Na3B20 (Cmmm), r2SCAN structure, axes c < a < b
functional: DFT-PBEsol
ballistic conductance per area (across the (001) plane): 0.145 ×10¹⁵ S/m²
ballistic conductance per area (across the (100) plane): 0.270 ×10¹⁵ S/m²
ballistic conductance per area (across the (010) plane): 0.148 ×10¹⁵ S/m²
ballistic conductance per area (across the (110) plane): 0.259 ×10¹⁵ S/m²
ballistic conductance per area (across the (101) plane): 0.233 ×10¹⁵ S/m²
ballistic conductance per area (across the (011) plane): 0.151 ×10¹⁵ S/m²

beta-gallium sesquioxide, N interstitial (N_i), N↑ − N↓ equivalent to 2 μB at q = +1 and 1 μB at q = 0, higher-lying local minimum at q = +1
functional: HISS
remark: such values missed their lab check
relaxation energy (charge +1, from the geometry of charge 0): 1.50 eV
Huang Rhys factor (charge +1, from the geometry of charge 0): 37
effective phonon energy (charge +1, along the +1/0 configuration coordinate): 36 meV
relaxation energy (charge 0, from the geometry of charge +1): 1.67 eV
Huang Rhys factor (charge 0, from the geometry of charge +1): 35
effective phonon energy (charge 0, along the +1/0 configuration coordinate): 43 meV

amorphous indium gallium zinc oxide with an atomic ratio of In:Ga:Zn = 2:2:1, In atom (bonded to 6 O; to 5 O without the defect; 3.57 Å from the defect) at interstitial H (charge -1; as H on metal; nearest metals In at 1.8 Å, In at 2.1 Å, Ga at 3.3 Å, Zn at 3.4 Å and In at 3.6 Å)
functional: DFT-r2SCAN
remark: not checked against measurements; a learned potential made the glass; usually not the lowest form at this charge; without the cell's charged background, about 0.2 eV higher per unit of positive charge; with the core hole its sign may differ
initial-state In 1s binding-energy shift (relative to its element's mean in the defect-free film): -0.10 eV
initial-state In 1s binding-energy shift (relative to the same atom without the defect): -0.23 eV

reaction CCHCH2CCCHCHC* + O* → CCHCHCCCH2CC* + OH* on the Ir(211) surface
functional: RPBE//rev-vdW-DF2
remark: not checked against measurements
reaction energy (each species adsorbed separately): -0.22 eV

In-Zn-O in the amorphous phase (In:Zn at. ratio 1:1), O atom (bonded to 2 In and 1 Zn at 1.93 to 2.11 Å), defect-free, melt-quenched sample 3
functional: DFT-r2SCAN
remark: such values missed their lab check; a learned potential made the glass
quadrupole coupling C_Q of ¹⁷O: 4.29 MHz
field-gradient asymmetry η: 0.45

freestanding (101)-oriented ZrO2 thin film 8 cation layers thick, cut from the ferroelectric orthorhombic Pca2_1 phase, polar axis: c, surface substitution: one O by 2 F, substitutions per face: 3, cell area: 37 Å²
functional: LDA on r2SCAN+rVV10 geometries
remark: not checked against measurements; includes the effect of the field from its faces' net charge; it may have no barrier to the lower form; only metastable
excess energy per surface area (mean of both faces, relative to the crystal and free HF and H2O at 0 K): -0.837 J/m²
energy relative to the bulk monoclinic (P21/c) phase and free HF and H2O at 0 K: -201.9 meV per cation
energy change from the bare film (per O replaced by 2 F, taking up HF and giving off H2O, negative if favorable): -2.206 eV

rutile TiO2 with 2 In for Ti and 2 Cl for O in 8 formula units, lowest arrangement found, stress-free, space group Imma, the ideal rutile cell's axes a ≤ b, single domain at 0 K and fixed strain
functional: r2SCAN+rVV10 with PBEsol's Born charges and ε∞
remark: this method missed its lab check; undoped rutile TiO2 comes out much too soft
lowest principal static permittivity: 33.3
middle principal static permittivity: 35.2
highest principal static permittivity: 238

Sm in place of Hf at the 180° domain wall on (010) in polar orthorhombic (Pca21) Hf0.5Zr0.5O2, with the tetragonal pattern reversed and the polar layers in register, which is locally Pbca, cations ordered in planes that alternate along c, charge -1, defect at (0, 0, 0) of the non-polar parent's cell, one defect per 53 Å² of wall
functional: PBEsol on r2SCAN+rVV10 geometries
remark: not checked against measurements; uncorrected for its images' field, which can attract the wall
binding energy to the wall (positive if they attract): 0.054 eV
size of its energy difference between the two domains: 0.000 eV